## Rb2GeSeTe in P21/m
PET-OMat-S (machine-learned potential) results
remark: without LO-TO splitting
highest-frequency Γ mode without LO–TO splitting: 241 1/cm

## NaBrF₂ in P6₃/mmc, hexagonal, -1% uniaxial strain along [0001]
r²SCAN results
remark: without LO-TO splitting
highest-frequency Γ mode without LO–TO splitting: 523 1/cm

## SnLiKS₂ in C2/m, monoclinic
PET-MAD-S 1.6+D3(BJ) (machine-learned potential) results
remark: without LO-TO splitting
highest-frequency Γ mode without LO–TO splitting: 465 1/cm

## ZnCuPt₂ in Pmmm, orthorhombic
HSE06 results
remark: without LO-TO splitting
highest-frequency Γ mode without LO–TO splitting: 217 1/cm

## Ba2CaO3 in Immm
PBEsol results
remark: without LO-TO splitting
highest-frequency Γ mode without LO–TO splitting: 354 1/cm

## Al₂PtNi in P4/mmm, tetragonal, on the lattice of RuPtAl2
PBEsol results
remark: without LO-TO splitting
highest-frequency Γ mode without LO–TO splitting: 318 1/cm

## LiMgCa in I4mm, tetragonal
HSE06 results
remark: without LO-TO splitting
highest-frequency Γ mode without LO–TO splitting: 287 1/cm

## MoHfSi₂C₄ in P3m1, trigonal
PBEsol results
remark: without LO-TO splitting
highest-frequency Γ mode without LO–TO splitting: 749 1/cm

## zirconium diselenide in Pbca, orthorhombic
PBEsol results
remark: without LO-TO splitting
highest-frequency Γ mode without LO–TO splitting: 259 1/cm

## Ti₂Ag₄S₂Te₃Se in P1, triclinic
r²SCAN results
remark: without LO-TO splitting
highest-frequency Γ mode without LO–TO splitting: 378 1/cm

## Ti2Sn in P63/mmc, +1.5% biaxial strain in the (0001) plane
HSE06 results
remark: without LO-TO splitting
highest-frequency Γ mode without LO–TO splitting: 299 1/cm

## half-Heusler IrTiAs in F4̄3m, cubic, at 8 GPa
LDA results
remark: without LO-TO splitting
highest-frequency Γ mode without LO–TO splitting: 280 1/cm

## Al₂CuAgS₂Te₂ in C2, monoclinic
r²SCAN results
remark: without LO-TO splitting
highest-frequency Γ mode without LO–TO splitting: 402 1/cm

## Fe2CuAl3 in P4/mmm, -0.75% uniaxial strain along [110]
r²SCAN results
remark: without LO-TO splitting
highest-frequency Γ mode without LO–TO splitting: 378 1/cm

## Sn₂TiSe₆ in C2/m, monoclinic, -1% biaxial strain in the (001) plane
rVV10 results
remark: without LO-TO splitting
highest-frequency Γ mode without LO–TO splitting: 246 1/cm

## Hg₄CdSe₄Te in I4̄m2, tetragonal
PBEsol results
remark: without LO-TO splitting
highest-frequency Γ mode without LO–TO splitting: 177 1/cm